Q: What does BEEF-vdW give for neutral copper on the indium site in Cu1 In2 Pd9 (P4/mmm) (pure-element reservoirs, 24-atom supercell) (remark: doubtful: it includes the strain energy of another functional's geometry)?
A: The formation energy is 1.16 eV.

Q: What does r2SCAN+rVV10 give for a neutral aluminum vacancy defect in Al3 Nb2 Ni1 (P6₃/mmc) (pure-element reservoirs, 36-atom supercell) (remark: doubtful: it includes the strain energy of another functional's geometry)?
A: The formation energy is 3.48 eV.

Q: What does r2SCAN give for a neutral Al-on-Ag antisite in RuPtAgAl (F-43m) (32-atom cell, from the pure elements)?
A: The formation energy is -3.79 eV.

Task: estimate the r2SCAN+D3(BJ) result for a neutral Mo vacancy in TiMo2NbS8 (Imm2) (24-atom cell, from the pure elements) (remark: doubtful: the cell, or its vacuum, may be too small for this result).
Answer: formation energy 6.36 eV

Q: What does r2SCAN+rVV10 give for a neutral boron interstitial in As1 Ca1 Mn2 N1 (Cmcm) (pure-element reservoirs, 30-atom supercell) (remark: doubtful: it includes the strain energy of another functional's geometry)?
A: The formation energy is 2.52 eV.

Task: estimate the SevenNet-l3i5 (machine-learned potential) result for a neutral silver vacancy defect (site 2 of 6) in Ag11 Cu1 Sb1 Sn3 (Pmm2) (pure-element reservoirs, 32-atom supercell).
Answer: formation energy 0.17 eV

Task: estimate the SevenNet-0 (machine-learned potential) result for neutral zinc on the beryllium site in B2 Ba1 Be2 F2 O6 Zn1 (P3̄) (pure-element reservoirs, 42-atom supercell).
Answer: formation energy 3.50 eV

Q: What does PET-OMAD-S (machine-learned potential) give for a neutral calcium vacancy defect in As1 Au1 Ca1 (P6₃mc) (pure-element reservoirs, 24-atom supercell)?
A: The formation energy is 3.58 eV.

Task: estimate the r2SCAN+rVV10 result for a neutral nitrogen vacancy defect in La2 N2 Ni1 (I4/mmm) (pure-element reservoirs, 25-atom supercell).
Answer: formation energy 3.25 eV

Q: What does r2SCAN give for a neutral silicon vacancy defect (next to 4 Ge, 1 Hf, 5 Si and 4 Ti) in ordered Hf₀.₂₅Ti₀.₇₅Ge₀.₅Si₁.₅ (C2) (pure-element reservoirs, 36-atom supercell)?
A: The formation energy is 2.23 eV.

Q: What does OFR2 give for neutral interstitial scandium in In1 S4 Sc8 (I4/m) (pure-element reservoirs, 26-atom supercell) (remark: doubtful: it includes the strain energy of another functional's geometry)?
A: The formation energy is 2.84 eV.

Q: What does r2SCAN+rVV10 give for neutral germanium on the tin site (3-fold site) in ordered Sn₀.₂₅Ge₀.₇₅S₀.₅Se₀.₅ (Cm) (pure-element reservoirs, 32-atom supercell)?
A: The formation energy is 0.57 eV.

Task: estimate the HSE06 result for a neutral hydrogen interstitial in Ag1 Al5 (P4/mmm) (24-atom supercell, Al-rich conditions) (remark: doubtful: it includes the strain energy of another functional's geometry).
Answer: formation energy 0.74 eV

Task: estimate the r2SCAN result for a neutral gallium vacancy defect (site 6 of 8) in ordered GaP₀.₃₇₅As₀.₆₂₅ (Cm) (pure-element reservoirs, 32-atom supercell) (remark: doubtful).
Answer: formation energy 3.54 eV

Task: estimate the LDA result for a neutral bromine vacancy defect (site 1 of 2) in Br6 In1 Na1 Sr2 (R3) (pure-element reservoirs, 30-atom supercell) (remark: doubtful: it relaxed to a cell whose proportions differ from the given one's by over 8%).
Answer: formation energy 4.59 eV

Task: estimate the PBEsol result for neutral palladium on the scandium site (14-fold site) in Ag2 Pd1 Sc3 (P4/mmm) (pure-element reservoirs, 24-atom supercell).
Answer: formation energy 0.17 eV